First-principles data

[RPBE//rev-vdW-DF2] CH3OH* → CH2OH* + H* on Ru(0001) precovered with 1.3 dmpd nm⁻², 1.59 nm² cell, dmpd: 2,4-dimethylpentadienyl (remark: any barrier to entering the layer is left out): transition-state energy relative to the gas-phase reactant = 0.92 eV
[HSE06 on r2SCAN geometries] a-InGaO (In:Ga = 1:5), Ga atom (bonded to 4 O; 3.92 Å from the defect) at an O vacancy holding one H (charge -1; as H on metal; the missing O was bonded to 3 Ga; nearest metals Ga at 1.7 Å, Ga at 1.8 Å, Ga at 2.2 Å, In at 3.2 Å and Ga at 3.4 Å) (remark: such values missed their lab check; a learned potential made the glass; metals trap two of the electrons, and in HSE06 such forms are almost never as stable as charge +1; the sign means little, as η is near 1): C_Q (e²qQ/h) of ⁷¹Ga = -21.9 MHz
[RPBE] diffusion of the interstitial C along the coincidence interface of Al-terminated θ-CuAl2(001) with TiN(001), 1:4 coincidence cell, rotation angle 0°, TiN strained by 0.3% and 0.3% (remark: the same calculation in r2SCAN missed its lab check; an idealized interface): E_seg relative to the same defect in bulk CuAl2 (negative = bound) = 0.14 eV
[HSE06 on r2SCAN geometries] amorphous In-Ga-Zn oxide (In:Ga:Zn = 5:1:6), In atom (bonded to 5 O; 3.60 Å from the defect) at interstitial H (charge -1; as a hydroxyl; nearest metals Zn at 2.5 Å, Zn at 2.6 Å, Ga at 2.6 Å, Zn at 2.7 Å and Zn at 3.0 Å) (remark: such values missed their lab check, which had only other elements; a learned potential made the glass; it may ionize in a larger cell; metals trap two of the electrons, and in HSE06 such forms are almost never as stable as charge +1; includes a lasting rearrangement of the glass): ¹¹⁵In NMR quadrupolar coupling parameter C_Q = 357 MHz
[DFT-HSE06] rutile SnO2, nitrogen on the oxygen site adjacent to zinc on the tin site, charge 0, spin 1/2, about C1 symmetry, nucleus: Zn with 5 O at 1.92 to 2.22 Å, part of the defect, 2.46 Å from the atom with the most spin (remark: the isotropic part lacks core polarization): a_iso(⁶⁷Zn) = -10.6 MHz, axial component (A∥ − A_iso)/2 of the ⁶⁷Zn hyperfine tensor = -1.84 MHz
[rev-vdW-DF2] loss of one H atom from adsorbed SiHBr2 to the W(110) surface, leaving SiBr2* and H* (remark: a reactant or product has no intact minimum; further bonds break past the saddle): Si-H separation at the saddle point for the dissociating bond = 2.15 Å, abs(ν_imag) at the TS, rigid slab = 626 cm^-1, transition-state net Bader charge of the adsorbate = -0.65 e, ΔZPE‡ (forward) = -0.07 eV
[HSE06 (relaxed in HSE06)] interstitial hydrogen in amorphous indium aluminum zinc oxide (In:Al:Zn = 3:1:2), N = 154 atoms, sample 6, E_F − E_CBM = 0, with respect to ½H2 (remark: a learned potential made the glass; the activation energy is too high, to judge by measurements on In-Ga-Zn oxides): ΔE_f(min) + ΔE_m(long-range) for charge state +1 = 0.19 eV
[ωB97M-V/SMD//B3LYP-D4] Ge-Si bond breaking by H2O, with assistance from NH3, in the water-solvated GeH(OH)2-SiH3 cluster model of SiGe, associative pathway, 3 additional explicit waters, etchant concentration 1 mol/L (remark: this method missed its lab check; ωB97M-V's barriers for Ge and SiGe are far above those from measured etch rates): Δ‡G at 25 °C (greatest increase from the reactants or any preceding local minimum) = 119.6 kJ mol⁻¹, decadic logarithm of the Eyring–Polanyi rate per bond in s⁻¹ at 25 °C with etchant at 1 mol dm⁻³ = -8.2, dilute-limit log k at 25 °C (k = second-order Eyring rate constant per bond in M⁻¹ s⁻¹) = -8.2
[ωB97M-V//r2SCAN+rVV10] amorphous SiO2 with 1.4 free OH per nm², ligand transfer O* + SOBr2 → O-SOBr* + Br*, which hands Br to a top Si atom (originally bonded to 4 O), 1.45 nm² cell (remark: not checked against measurements; one patch of a glass that a learned potential made; the site is in a strained three-membered ring; the surface is metastable, as it has a lower form): adsorption energy of the unreacted molecule (negative = exothermic) = -0.94 eV, energy of the product relative to the separated reactants = -1.22 eV
[r2SCAN+rVV10] pristine Mo(110) slab, band of the W-F stretch of F bonded to W (one mode per cell) at the reacting site after the step WF6 → WF5* + F*, slab model with a cell area of 1.1 nm² (remark: not checked against measurements; the product may have lower forms): IR band intensity per simulation cell (electric field along the surface normal) = 110 km/mol
[r2SCAN+rVV10 on r2SCAN geometries] one Ag interstitial in porous carbon-doped oxide (SiCOH) with a methyl-to-Si ratio of 2/3, charge q = +1, average of all cells (remark: not checked against measurements; the glass is a bond-switching model; a lower path may be missing): effective migration barrier over 10 Å, measured from the lowest site = 0.79 eV
[DFT-PBEsol] Si(001)-(2×1) slab with the remaining surface sites passivated by hydrogen, band of the Si-H stretch of SiH bonded to three Si (one mode per cell) beside the reacting site before the step H2O(g) → OH* + H* (at the two atoms of one dimer (bare Si and bare Ge)), slab model with a cell area of 2.4 nm² (remark: not checked against measurements; rough, from few k-points): IR band intensity per simulation cell (sum over both field directions parallel to the surface) = 19 km/mol
[r2SCAN-D4/SMD//B3LYP-D4] Ge–H bond of GeH2(SiH3)–H, a SiGe cluster model, cleaved by F⁻ with NH4⁺ in water, reactants plus 3 explicit H2O, preformed etchant complex conc. 1 M, direct non-adduct route (remark: this method missed its lab check): ΔG_RC relative to isolated reactants (T = 25 °C) = 33.0 kJ mol⁻¹, Gibbs free energy of activation for Ge–F bond formation, Ge–H bond cleavage and H transfer at 25 °C relative to the separated reactants = 129.6 kJ mol⁻¹, ΔG of the product complex vs. separated reactants (25 °C) = 44.0 kJ mol⁻¹
[r2SCAN+rVV10 on rev-vdW-DF2 geometries] 4H-SiC(0001), with one OH on each top Si atom, ordered monolayer of the silanetriol C6H7F9O3Si (O-H* + R-Si(OH)3 → O-Si(OH)2R* + H2O, R = 1H,1H,2H,2H-perfluorohexyl) (remark: not checked against measurements; on the hexagonally stacked one of this polytype's two terraces; the silanes aren't cross-linked; a small difference, which magnifies errors): ΔE per added molecule (2.44 → 3.05 molecules/nm², ΔE < 0 favorable) = -1.1 eV, ΔE per added molecule (3.05 → 3.49 molecules/nm², ΔE < 0 favorable) = -0.9 eV
[HISS] ceria (CeO2) (space group Fm-3m), Sc on Ce's site, net spin 3 μB at charge +2 and 2 μB at charge +1 (remark: the same atoms are lower as another defect; the carrier changes its orbital on the way; a real capture probably passes through an excited state; from an extrapolated curve; such barriers missed their lab check, and real ones can be far lower): classical electron capture barrier at charge +2 from the configuration coordinate diagram = 0.71 eV
[DFT-HSE06] HfZrO4 (space group Pc), C on O's site next to Mg on Hf's site, polar orthorhombic phase, Hf and Zr in alternate (001) planes, charge +1, spin 1/2, on the O site with 2 Hf and 1 Zr at a mean 2.11 Å, about C1 symmetry, nucleus: O with 2 Zr at 2.10 to 2.30 Å and 2 Hf at 2.13 to 2.20 Å, 2.61 Å from the atom with the most spin (remark: this charge is never the stable one): isotropic hyperfine interaction with the oxygen-17 nucleus = -12.1 MHz, anisotropic ¹⁷O hyperfine coupling constant b (A∥ = a + 2b) = -3.49 MHz, nuclear quadrupole coupling constant of ¹⁷O = -1.19 MHz, asymmetry parameter of the electric-field-gradient (EFG) tensor = 0.39, net spin within the atom's Voronoi cell = 0.026 electrons, N_s↑ − N_s↓ in the atom's PAW sphere = 0.001 electrons